Simulation summary

* Nb$_2$InBaN$_5$ (Cmcm): r²SCAN magnetic moment per atom 0.0 μ_B/atom
* Cu$_2$O$_6$Se (C2): r2SCAN+rVV10 (remark: the magnetic order is undecided) magnetic moment per atom 0.0 μ_B/atom
* Mo$_2$SnZnO$_6$ (R3): r2SCAN+U magnetic moment per atom 0.0 μ_B/atom
* BiAtO$_2$ (R$\bar{3}$m): r²SCAN magnetic moment per atom 0.0 μ_B/atom
* TiAsTe (Immm): r2SCAN+rVV10 magnetic moment per atom 0.0 μ_B/atom
* TiInN$_2$ (P3): r²SCAN magnetic moment per atom 0.0 μ_B/atom
* Ir$_3$Cr$_2$Ti (Cmcm): r²SCAN magnetic moment per atom 0.0 μ_B/atom
* V$_4$MnO$_5$ (R$\bar{3}$m): r2SCAN+U magnetic moment per atom 0.0 μ_B/atom
* Al$_2$FeZnTe$_6$ (R$\bar{3}$m): r2SCAN+rVV10 magnetic moment per atom 0.0 μ_B/atom
* dinickel trioxide (Ni$_2$O$_3$) (R$\bar{3}$c): r2SCAN+U magnetic moment per atom 0.4 μ_B/atom
* PdB (P$\bar{3}$): r²SCAN magnetic moment per atom 0.0 μ_B/atom
* NiV2O6 (P21/c): r2SCAN+U (remark: the magnetic order is undecided) magnetic moment per atom 0.2 μ_B/atom
* Ti4CN3 (R-3m): r²SCAN magnetic moment per atom 0.0 μ_B/atom
* TaTiMgNaO$_6$ (R3): PBEsol magnetic moment per atom 0.0 μ_B/atom
* IrPr2Pt3 (P4332): r²SCAN (remark: 4f moments left out) magnetic moment per atom 0.0 μ_B/atom
* GaBeFe$_6$ (I4$_1$/amd): PBEsol magnetic moment per atom 1.5 μ_B/atom
* IrNi$_2$Cr (P4/nmm): r²SCAN magnetic moment per atom 0.0 μ_B/atom
* VNb$_2$O$_7$ (C2): r2SCAN+U+rVV10 magnetic moment per atom 0.0 μ_B/atom
* NdTi5Sb (I4/mmm): r²SCAN (remark: 4f moments left out; the magnetic order is undecided) magnetic moment per atom 0.1 μ_B/atom
* AlY$_3$N$_4$ (Pmn2$_1$): r²SCAN magnetic moment per atom 0.0 μ_B/atom
* TiBiSiO$_5$ (P4/nmm): r2SCAN+U+rVV10 (remark: the magnetic order is undecided) magnetic moment per atom 0.1 μ_B/atom
* Sn$_4$CoK$_3$ (Pmmn): r²SCAN magnetic moment per atom 0.0 μ_B/atom
* Zn4SbSe2Br (I-42m): r²SCAN magnetic moment per atom 0.0 μ_B/atom
* double perovskite barium manganese tungstate: r2SCAN+U magnetic moment per atom 0.0 μ_B/atom